Simulation summary

We ran r2SCAN meta-GGA on orthorhombic BaCaGa3 (space group Cmcm) and found that its elastic tensor component C44 is 23.4 GPa, its elastic tensor component C55 is 26.5 GPa and its elastic tensor component C66 is 27.2 GPa. When monoclinic Nb3CS3 (space group P2_1/m) is calculated with r2SCAN meta-GGA, the imaginary dielectric function ε2 (interband only) at 3 eV is 9.8 and the imaginary dielectric function ε2 (interband only) at 5 eV is 11. We ran r2SCAN+U on tetragonal BaCuSi4O10 (space group P4/ncc) and found that its O 2p orbital occupancy per atom is 5.2 and its occupied O 2p band center relative to the valence band maximum is -3.37 eV. We ran r2SCAN+rVV10 shifted to the HSE06 gap on C14H13BrF4N2O (space group P-1) and found that its refractive index extrapolated to infinite wavelength is 1.72, its high-frequency relative permittivity is 2.95, its n(589 nm) is 1.76, its optical anisotropy Δn in the long-wavelength limit is 0.181, its birefringence at a wavelength of 589 nm is 0.198 and its Abbe no. is 24. We ran r2SCAN+rVV10 on monoclinic Rb3Cr2PuSe6 (space group C2/m) and found that its spontaneous magnetization is 0.40 T. When Cr2Ti3Nb(PO4)6 (space group P1) is calculated with r2SCAN+U, the hole mass along an axis tilted 11° from [1−1−1] is 29 m0. When hexagonal ZrAgGa (space group P-62m) is calculated with r2SCAN meta-GGA, the mean Bader charge on zirconium atoms is 1.49 e, the mean Bader charge on silver atoms is -0.73 e and the mean Bader charge on gallium atoms is -0.76 e. When orthorhombic TiTa2Si (space group Cmcm) is calculated with r2SCAN meta-GGA, the G is 67.8 GPa, the Young's modulus (Y) is 181 GPa, the Poisson ratio (ν) is 0.33, the theoretical density is 10.8 g/cm3, the bulk modulus B is 178 GPa and the universal elastic anisotropy index is 0.95. We ran r2SCAN+rVV10 on tetragonal Ba3Nb2S7 (space group I4/mmm) and found that its Ba 5d contribution to N(EF) in states per eV per Ba atom is 0.050, its Nb 4d contribution to N(EF) in states per eV per Nb atom is 0.92 and its S 3p contribution to N(EF) in states per eV per S atom is 0.087. We ran r2SCAN+U on tetragonal Li3UO4 (space group I4/mmm) and found that its U spin moment magnitude (with SOC) is 0.79 Bohr magnetons. We ran r2SCAN meta-GGA on cubic CeNi4PdH7 (space group F-43m) and found that its Ce 5d contribution to N(EF) in states per eV per Ce atom is 0.069, its Ce 4f contribution to N(EF) in states per eV per Ce atom is 2.16, its Ni 3d contribution to N(EF) in states per eV per Ni atom is 0.099, its Pd 4d contribution to N(EF) in states per eV per Pd atom is 0.071 and its H 1s contribution to N(EF) in states per eV per H atom is 0.013. When tetragonal Ti4CuZn (space group P4/mmm) is calculated with r2SCAN meta-GGA, the Ti–Cu nearest-neighbor distance is 2.69 Å and the Ti–Zn nearest-neighbor distance is 2.75 Å.